Simulation summary

Compound; Symmetry; System; Method; Remark; Result
cubic BTaO4; F-43m; -; LDA; -; "VRH Poisson's ratio 0.381; aggregate compressional wave velocity VP 7.013 km s⁻¹; transverse sound velocity vt of the polycrystalline aggregate 3.078 km s⁻¹; Debye characteristic temperature from elastic data 395.4 K"
orthorhombic Cu2SnS3; Imm2; +1% biaxial strain in the (001) plane; r2SCAN; -; "maximum first-shell bond length around sulfur 2.518 Å; εzz (z normal to the (001) plane) -1.300 %"
tetragonal ScTiRh; P4/nmm; -; PET-OMAD-S (machine-learned potential); -; frequency of the lowest Γ-point optical mode (negative values denote imaginary frequencies) 83.37 cm⁻¹
Zn3PdAg; C2/c; -; HSE06; -; V/N 15.1 Å^3/atom
RbIrSe2; R-3m; -; HSE06; without LO-TO splitting; highest optical phonon frequency at Γ 227 cm⁻¹
hexagonal VWRuC; P-6m2; -; r2SCAN; -; electrical resistivity at 300 K 35.9 μΩ·cm
hexagonal HfAgGa; P-6m2; on the lattice of HfAgSi; r2SCAN; -; "N(E) within ~0.2 eV of EF 0.427 states/eV per atom; mean magnitude of the group velocity on the Fermi surface 5.722 10⁵ m/s; free-carrier plasma energy averaged over all directions 4.787 eV; Drude plasma frequency for light polarized in the basal plane 4.295 eV; free-carrier plasma energy in the c direction 5.644 eV; ρ0λ averaged over transport directions 13.09 10⁻¹⁶ Ω m²"
yuanjiangite (AuSn); -; +1% uniaxial strain along [1-100]; TM; -; "N(E) within ~0.2 eV of EF 0.336 states/eV per atom; mean magnitude of the group velocity on the Fermi surface 11.32 10⁵ m/s; E_strained − E_unstrained -0.782 meV per atom; axial stress under uniaxial loading (tensile positive) 0.110 GPa"